Computed values

formula	symmetry	system	functional	result
Bi2MgTiO6	P1	-	r2SCAN meta-GGA	11 component of the elastic stiffness tensor in Voigt notation 171 GPa; 12 component of the elastic stiffness tensor in Voigt notation 21.3 GPa; 13 component of the elastic stiffness tensor in Voigt notation 49.1 GPa; 22 component of the elastic stiffness tensor in Voigt notation 174 GPa; 23 component of the elastic stiffness tensor in Voigt notation 51.6 GPa; 33 component of the elastic stiffness tensor in Voigt notation 59.5 GPa
Ti2GaC	R-3m	-	r2SCAN meta-GGA	electron occupation of the 2p subshell per carbon atom 3.4; EF-referenced center of mass of the occupied C 2p partial DOS -3.56 eV
SrPd	Pnma	-	r2SCAN meta-GGA	magnitude of e²qQ/h at the Pd site 105 MHz; frequency of the uppermost Pd NQR line 30.2 MHz
Sc3Al	P63/mmc	-	r2SCAN meta-GGA	Fermi-level DOS projected onto Sc 3d orbitals (per eV per Sc atom) 0.96; Fermi-level DOS projected onto Al 3p orbitals (per eV per Al atom) 0.18
SrNiAs	P-6m2	-	r2SCAN meta-GGA	lightness (L*) 73; CIELAB red-green coordinate a* -11; b* coordinate in CIELAB colour space 23; CIELAB chroma C* 26
BaAgSb2	P4/nmm	Mössbauer signal from 121Sb nuclei	r²SCAN+rVV10	site-averaged isomer shift δIS (rel. to InSb) -0.55 mm/s
TaNbS	P4/nmm	-	r2SCAN meta-GGA	lightness (L*) 77; CIELAB red-green coordinate a* 0.00; b* coordinate in CIELAB colour space 8; CIELAB chroma C* 8
Cu3AgIn	C2/m	-	r2SCAN meta-GGA	absorption cross section per unit volume of a small sphere in water from 400 to 700 nm 19 μm²/μm³; absorption cross section per unit volume of a small sphere in water from 700 to 1350 nm 2.5 μm²/μm³